When Pd3Pt5Se8 (space group Pmmm) is calculated with HSE06, the enthalpy of formation is -0.5 eV/atom.